First-principles data

Formula  Symmetry  expt.  Functional  Formation energy [eV/atom]
RbC8  Fddd  formation enthalpy = -48.5 kJ/mol (from graphite and excess metal)  revPBE+D3  0.01
alpha-CsPbCl<sub>3</sub>  -  -  revTPSS  -1.55